amorphous SiO2 with 4.1 OH/nm², reaction [C5H9O2]* + Ru(tmm)(CO)3 → [C5H9O2]Ru(tmm)(CO)2* + CO (Ru(tmm)(CO)3 = tricarbonyl(trimethylenemethane)ruthenium) at a full inhibitor layer of pivalic acid (bound by tBuCOOH + OH* → C5H9O2* + H2O; 2.8 per nm²), 1.45 nm² cell by HSE06-D3(BJ)//r²SCAN+rVV10 (remark: not checked against measurements; one patch of a glass that a learned potential made; the slab has a lower form) → energy change of reaction from isolated reactants to adsorbed products 1.11 eV, reaction energy from the separated reactants to the separated products 1.25 eV